orthorhombic MnP [Pnma], (001) surface, 8.8 Å film; PBE; surface formation energy: 1.96 J/m²